DFT results

Ba2ZnAl [Imm2], -1.5% biaxial strain in the (100) plane
functional: r2SCAN
volume: 31.9 Å³ per atom

ZrMo₄ [I4/m]
functional: SG4
volume: 16.3 Å³ per atom

Mn₃Se₄ [Fd3̄m]
functional: LDA
remark: not the ground state; doubtful: the result may owe much to the strain of another method's geometry
density of states within about 0.4 eV of the Fermi level: 0.510 states/eV per atom
spin polarisation near the Fermi level: 58.54 %
largest spin moment on one atom: 4.604 μB

ZnHg₂MgTe₄ [Pmm2], uniaxial [001] strain of -3%
functional: HSE06
volume: 33.0 Å³ per atom

Hg2Zn5S4Se3 [R3m]
functional: r2SCAN
remark: doubtful: the gap is so narrow that the bands may be inverted
mean electron mass: 0.10 electron masses

SnZn₃S₄ [Pm3̄m]
functional: PBEsol
volume: 17.7 Å³ per atom

VTiZrN₄ [Cmc2₁]
functional: PBEsol
energy of formation: -1.45 eV per atom

TiSSe [I2₁2₁2₁]
functional: LDA
mean electron mass: 1.29 electron masses

GaPdSr [P6̄2m]
functional: PET-OMat-S (machine-learned potential)
bulk modulus: 55 GPa

AgCu2Sn4 [R-3m]
functional: MS1
remark: doubtful: it includes the strain energy of another functional's geometry
energy of formation: -0.05 eV per atom

CaAs₄ [P2₁/c]
functional: LDA
remark: doubtful: it includes the strain energy of another functional's geometry
energy of formation: -0.36 eV per atom

NbSe₂ [P6₃/mmc], (0001) biaxial strain, ε = -2%
functional: v2-sregTM
theoretical band gap: 0.00 eV
experimental value: unstrained NbSe2 (trigonal prismatic polymorph): band gap 0 eV (a metal, no gap)

rhombohedral BiBaO₃ [R3̄]
functional: r2SCAN
energy of formation: -2.03 eV per atom

InPd₆Mn [P4/mmm]
functional: MS-B86bl
density of states within about 0.2 eV of the Fermi level: 0.834 states/eV per atom
spin polarisation near the Fermi level: -8.05 %
largest spin moment on one atom: 4.028 μB

LuYH₂O₂S₂ [Pm], (001) biaxial strain, ε = +2.4%
functional: HSE06
remark: doubtful
refractive index at 193 nm: 2.576

PdNiK₄Te₄ [C2/m]
functional: r2SCAN
volume: 32.1 Å³ per atom

CuAuCo₂N [P4/mmm]
functional: PBEsol
remark: not the ground state
net moment: 0.00 μB per atom

RuW3Ni2Ag2Al8 [Fmmm]
functional: MACE-MPA-0 (machine-learned potential)
shear modulus (Hill average): 55.49 GPa
Young's modulus (Hill average): 149.7 GPa
Poisson's ratio (Hill average): 0.349
longitudinal speed of sound in a polycrystal: 5.269 km/s
transverse speed of sound in a polycrystal: 2.537 km/s
elastic Debye temperature: 348.5 K

Al₄Li₃La₂Mg [P4̄m2], cell parameters taken from MgLa₂Zn₃Al₄
functional: PET-OMAD-S (machine-learned potential)
elastic constant C44: 33.27 GPa
Poisson's ratio (Hill average): 0.406
longitudinal speed of sound in a polycrystal: 4.393 km/s
transverse speed of sound in a polycrystal: 1.750 km/s
elastic Debye temperature: 216.8 K

Cu3AlGa2Te6 [Cm], Cm order with 53% unlike pairs
functional: r2SCAN
density: 5.665 g/cm³
mean distance to the nearest neighbour: 2.580 Å

AlInPAs [Pmn2₁], cell parameters taken from InGaPAs
functional: MACE-MPA-0 (machine-learned potential)
lowest optical phonon at the zone centre (negative if imaginary): 67.01 cm⁻¹

CoMn₂Ge [F4̄3m]
functional: PBEsol
remark: doubtful
volume: 11.3 Å³ per atom

CaO₂ [C2/c]
functional: RPA@r²SCAN
energy of formation: -2.20 eV per atom
experimental value: CaO2 (CaC2 type, I4/mmm): formation enthalpy -157.5 kcal/mol (298 K)

Au₆Ba₂SiGe [P4mm]
functional: r2SCAN
density of states within about 0.2 eV of the Fermi level: 0.469 states/eV per atom

C₅H₅NTe₃ [P1̄], at p = 4.5 GPa
functional: rVV10
lattice constant a: 4.092 Å
lattice constant b: 6.822 Å
lattice constant c: 13.06 Å
density: 4.366 g/cm³
mean distance to the nearest neighbour: 1.417 Å
shortest distance from N to its first shell of neighbours: 1.385 Å

Mo₅Sb₄ [I4/m]
functional: PBEsol
volume: 19.2 Å³ per atom

Nb2MnFeIr2Al2 [P-4m2]
functional: PBEsol
net moment: 0.11 μB per atom

SnCoAu₂ [F4̄3m]
functional: HSEsol
density of states within about 0.2 eV of the Fermi level: 0.205 states/eV per atom
spin polarisation near the Fermi level: -13.59 %
largest spin moment on one atom: 1.974 μB

GaSF [P3m1], at p = 0.5 GPa
functional: AK13
mean electron mass: 0.40 electron masses

SnZrBa₂O₆ [P4/mmm]
functional: SevenNet-l3i5 (machine-learned potential)
remark: without LO-TO splitting
top optical phonon: 672 cm⁻¹

Pt₂LaSrP₂ [P3̄m1], ε_biax = +2% in the (0001) plane, all other strains zero
functional: PET-OMat-S (machine-learned potential)
energy relative to the unstrained cell: 13.64 meV/atom
mean in-plane stress, positive in tension: 4.779 GPa

Fe₂CaSi₂ [I4/mmm], uniaxial [001] strain of -2%
functional: HSE06
theoretical band gap: 0.00 eV